Simulation summary

- SrCd2Hg6 (Immm): r²SCAN (remark: without LO-TO splitting) highest zone-center phonon 112 cm-1
- tetragonal Sr2HfNiO6 (P4/mmm): MS0 largest spin moment on one atom 0.734 μB
- Y4SnTe4 (C2/m), +0.75% biaxial strain in the (100) plane: r²SCAN longest distance from Y to its first shell of neighbours 3.160 Å, strain normal to the (100) plane -0.522 %
- orthorhombic POBr3 (Pmn21): r²SCAN+D3(BJ) (remark: doubtful) hole mass (harmonic mean over directions) 1.774 m_e
- rhombohedral In3GaSbAs3 (R3m), at 4 GPa: PET-OMat-S (machine-learned potential) volume 27.7 Å³/atom
- tetragonal CuCdGe2As4 (I-4), +2.4% biaxial strain in the (001) plane, other dimensions held: HSE06 (remark: doubtful: the average over energy may be far from the value at the Fermi level itself, and can even change the other way) density of states within about 0.2 eV of the Fermi level 0.433 states/eV per atom
- tetragonal ZrTa2Fe3 (P4/mmm), no spin: WC calculated band gap 0.00 eV
- rhombohedral RbCd4P2As (R-3m): mBEEF volume 26.3 Å³/atom
- RhPdIn2 (Fm-3m): r²SCAN density of states within about 0.2 eV of the Fermi level 0.490 states/eV per atom, mean Fermi velocity 7.090 10⁵ m/s, shear modulus (Hill average) 29.70 GPa, Young's modulus (Hill average) 83.64 GPa, energy relative to the P4/mmm (form 1) structure 4.41 meV/atom, Poisson's ratio (Hill average) 0.408
- tetragonal Zn2InSb2 (I4/mmm): sX-LDA calculated band gap 0.00 eV
- trigonal Si3C2Sn (P3m1), -0.75% biaxial strain in the (0001) plane: r²SCAN+D3(BJ)-ATM+SOC density of states within about 0.4 eV of the Fermi level 0.117 states/eV per atom, energy relative to the unstrained cell 1.614 meV/atom, mean in-plane stress, positive in tension -2.285 GPa
- orthorhombic Cd3MnS3Se (Amm2), -1% biaxial strain in the (001) plane: HSE06 calculated band gap 1.91 eV
- Co2SSe2 (R-3m): rev-vdW-DF2 density of states within about 0.2 eV of the Fermi level 0.727 states/eV per atom
- cubic MnTe (F-43m), +0.75% biaxial strain in the (111) plane: LDA orbital moment of the most magnetic element 0.050 μB, energy relative to the unstrained cell 0.675 meV/atom, mean in-plane stress, positive in tension 0.444 GPa
- Zr2Pd2InP (I-42d): PET-OMAD-S (machine-learned potential) (remark: without LO-TO splitting) highest zone-center phonon 255 cm-1
- triclinic C7H7BrN2S (P-1), at 2 GPa: SCAN+rVV10 electron effective mass 2.42 m_e